Calculated properties

## NdCo₉Si₄ (space group I4/mcm, #140)
r²SCAN results
elongation of the equilibrium crystal shape: 1.035
degree of flatness of the equilibrium particle shape: 1
percentage area of the main crystallographic form in the equilibrium habit: 40 %
mean surface energy of the equilibrium morphology: 2.18 J m⁻²
energy of formation for a particle 5 nanometres in size: -0.187 eV atom⁻¹
sphericity of the equilibrium crystal shape: 0.98

## NiIr₂ (space group Immm, #71)
r²SCAN results
elongation of the equilibrium crystal shape: 1.067
degree of flatness of the equilibrium particle shape: 1.01
mean surface energy of the equilibrium morphology: 2.54 J m⁻²
energy of formation for a particle 5 nanometres in size: 0.262 eV atom⁻¹
sphericity of the equilibrium crystal shape: 0.92